ordered Ba0.5Ca0.5PdSi (space group Pmm2, #25)
functional: RPBE
density of states within about 0.2 eV of the Fermi energy: 0.802 states/eV per atom

Ti2SiGe (space group Pmmm)
functional: GGA-PBEsol
density of states within about 0.2 eV of the Fermi energy: 0.581 states/eV per atom

FeB-type HfSi, +2% [100] uniaxial strain
functional: rev-vdW-DF2
density of states within about 0.2 eV of the Fermi energy: 0.239 states/eV per atom
energy relative to the unstrained structure: 3.678 meV/atom
longitudinal stress in uniaxial tension (+) or compression (−): 3.496 GPa

Cd2 Ge1 Li1 (space group F-43m, #216), pressurized to 1.5 GPa
functional: GGA-PBE
density of states within about 0.2 eV of the Fermi energy: 0.423 states/eV per atom
average band velocity magnitude at EF: 8.997 10⁵ m/s

Pb3 Sr1 (space group Pm-3m, #221)
functional: MS2
remark: doubtful
density of states within about 0.2 eV of the Fermi energy: 0.473 states/eV per atom
average band velocity magnitude at EF: 4.751 10⁵ m/s

Cd1 Ir1 Li2 (space group F-43m, #216), constrained to the Li2IrGa lattice
functional: optB86b-vdW
density of states within about 0.2 eV of the Fermi energy: 0.285 states/eV per atom
average band velocity magnitude at EF: 6.202 10⁵ m/s

Co1 Fe3 Pt4 (space group C2/m, #12), +0.5% [001] uniaxial strain
functional: GGA-PBE
density of states within about 0.2 eV of the Fermi energy: 0.642 states/eV per atom
spin polarization near the Fermi level: -40.45 %
maximum local spin moment: 3.024 Bohr magnetons
energy relative to the unstrained structure: 0.257 meV/atom
longitudinal stress in uniaxial tension (+) or compression (−): 1.293 GPa

Ti2Mo3Ni (space group P3m1), at 5 GPa
functional: GGA-PBEsol
density of states within about 0.2 eV of the Fermi energy: 1.129 states/eV per atom

Ba1 Hf1 O6 Ti2 (space group P4/mmm, #123)
functional: rSCAN
density of states within about 0.2 eV of the Fermi energy: 0.462 states/eV per atom

Se6 Sn1 Ta1 Zr1, ultrathin sheet
functional: GGA-PBEsol
density of states within about 0.2 eV of the Fermi energy: 0.251 states/eV per atom

Ta2VC3 (space group I4/mmm)
functional: DFT-LDA
density of states within about 0.2 eV of the Fermi energy: 0.390 states/eV per atom

TiTaSiGe (space group Pmmm), +0.75% biaxial strain in the (001) plane
functional: DFT-LDA
density of states within about 0.2 eV of the Fermi energy: 0.484 states/eV per atom